Calculated properties

Within GGA-PBEsol, Zr5CSb3 in P63/mcm is found to have a density of states N(E) averaged over approximately E<sub>F</sub> ± 0.4 eV of 0.535 states/eV per atom.
Within GGA-PBEsol, TiCo5Al4 in P4/mmm is found to have a density of states N(E) averaged over approximately E<sub>F</sub> ± 0.4 eV of 0.599 states/eV per atom, a spin polarization near E<sub>F</sub> of 3.15 % and a maximum local spin moment of 0.198 μ_B.
Ba2SmCu3O6 in P4/mmm was studied in GGA-PBEsol, where its density of states N(E) averaged over approximately E<sub>F</sub> ± 0.4 eV equals 0.768 states/eV per atom, its spin polarization near E<sub>F</sub> equals 55.06 % and its maximum local spin moment equals 4.969 μ_B.
Within r2SCAN+rVV10, Hf4NiSn in P4/mcc is found to have a density of states N(E) averaged over approximately E<sub>F</sub> ± 0.4 eV of 0.983 states/eV per atom.